First-principles data

* LiNSTh (P4/nmm): r²SCAN shifted to the HSE06 gap direct absorption edge (α = 1 μm⁻¹) 3.57 eV, calculated onset–gap separation (E_onset − E_gap) 0.47 eV, direct absorption edge (α = 10 μm⁻¹) 4.34 eV, linear absorption coefficient (direct transitions, 589 nm) 0.00 per μm, ideal solar cell efficiency for a 0.5 μm thick absorber with direct absorption only 0.9 %
* FeAlO3 (R-3): r²SCAN+U shifted to the HSE06 gap direct absorption edge (α = 1 μm⁻¹) 3.70 eV, calculated onset–gap separation (E_onset − E_gap) 0.22 eV, direct absorption edge (α = 10 μm⁻¹) 4.09 eV, linear absorption coefficient (direct transitions, 589 nm) 0.00 per μm, ideal solar cell efficiency for a 0.5 μm thick absorber with direct absorption only 0.7 %
* Cu₂O₅Sc₂Se₂Sr₃ (I4/mmm): r²SCAN shifted to the HSE06 gap direct absorption edge (α = 1 μm⁻¹) 2.80 eV, calculated onset–gap separation (E_onset − E_gap) 0.05 eV, direct absorption edge (α = 10 μm⁻¹) 3.81 eV, linear absorption coefficient (direct transitions, 589 nm) 0.00 per μm, ideal solar cell efficiency for a 0.5 μm thick absorber with direct absorption only 6.8 %
* MgSnVF6 (P-31c): r²SCAN+U shifted to the HSE06 gap direct absorption edge (α = 1 μm⁻¹) 3.36 eV, calculated onset–gap separation (E_onset − E_gap) 0.27 eV, direct absorption edge (α = 10 μm⁻¹) 5.84 eV, linear absorption coefficient (direct transitions, 589 nm) 0.00 per μm, ideal solar cell efficiency for a 0.5 μm thick absorber with direct absorption only 1.8 %
* Br₆CdErRb (P-31c): r²SCAN+rVV10 shifted to the HSE06 gap (remark: 4f levels left out) direct absorption edge (α = 1 μm⁻¹) 4.75 eV, calculated onset–gap separation (E_onset − E_gap) 0.06 eV, direct absorption edge (α = 10 μm⁻¹) 5.10 eV, linear absorption coefficient (direct transitions, 589 nm) 0.00 per μm, ideal solar cell efficiency for a 0.5 μm thick absorber with direct absorption only 0.0 %
* Na₂Co(SeO₄)₂·2H₂O (P-1): r²SCAN+U shifted to the HSE06 gap direct absorption edge (α = 1 μm⁻¹) 5.22 eV, calculated onset–gap separation (E_onset − E_gap) 0.74 eV, direct absorption edge (α = 10 μm⁻¹) 5.91 eV, linear absorption coefficient (direct transitions, 589 nm) 0.00 per μm, ideal solar cell efficiency for a 0.5 μm thick absorber with direct absorption only 0.0 %
* Br₆Cl₂Ga₂Mn (C2/m): r²SCAN+U+rVV10 shifted to the HSE06 gap direct absorption edge (α = 1 μm⁻¹) 4.53 eV, calculated onset–gap separation (E_onset − E_gap) 0.29 eV, direct absorption edge (α = 10 μm⁻¹) 4.96 eV, linear absorption coefficient (direct transitions, 589 nm) 0.00 per μm, ideal solar cell efficiency for a 0.5 μm thick absorber with direct absorption only 0.0 %
* N₅NbSr₂W (Cmc2₁): r²SCAN shifted to the HSE06 gap direct absorption edge (α = 1 μm⁻¹) 3.18 eV, calculated onset–gap separation (E_onset − E_gap) 0.17 eV, direct absorption edge (α = 10 μm⁻¹) 3.40 eV, linear absorption coefficient (direct transitions, 589 nm) 0.00 per μm, ideal solar cell efficiency for a 0.5 μm thick absorber with direct absorption only 2.8 %